Computed values

At the optB88-vdW level, trigonal S4Sn3Te2 in No. 156 shows a near-Fermi-level density of states (DOS, window half-width ≈ 0.2 eV) of 0.267 states/eV per atom.